In the lab, bulk In2O3 (corundum (α), R-3c) shows an optical gap of 3.7 eV. Calculations on the (0001) rhombohedral In₂O₃ surface (9.7 Å thin film) with LAK yield a calculated energy band gap of 2.09 eV.
Calculations on ZrHf5C3N3 in Cm with PBE yield a DOS within ~0.4 eV of EF of 0.243 states/eV per atom and an enthalpy of mixing ΔH_mix from the C2/m end members ZrHf₅N₆ and ZrHf₅C₆ of -59.77 meV/atom.
Calculations on the (110) L10 NiFe surface in P4/mmm, no. 123 (10.5 Å thin film) with PBEsol yield a DOS within ~0.2 eV of EF of 0.886 states/eV per atom, a spin polarisation near the Fermi level of -53.58 % and a largest local magnetic moment (spin contribution) of 2.894 Bohr magnetons.
With PBE, we obtain for the (110) L10 AuCu surface in P4/mmm, no. 123 (8.0 Å thin film) (remark: doubtful: it includes the strain energy of another functional's geometry) a surface energy of 1.33 J/m^2.